We ran GGA-PBEsol on Nb$_{2}$WRh$_{3}$Al$_{6}$ [Cmmm, No. 65] and found that its bulk modulus K is 185 GPa.